First-principles data

Task: estimate the r2SCAN+SOC result for Ag2Se3 (Immm).
Answer: volume 22.7 Å³ per atom

Task: estimate the DFT-PBEsol result for BaPdNiAl5 (Imm2).
Answer: volume 18.7 Å³ per atom

Task: estimate the PET-OMat-S (machine-learned potential) result for Nb2WRu4Co (C2/m).
Answer: volume 14.8 Å³ per atom

Q: What does rev-vdW-DF2 give for Pd3SeS5 (R3) (+1% biaxial strain in the (0001) plane)?
A: The volume is 17.7 Å³ per atom.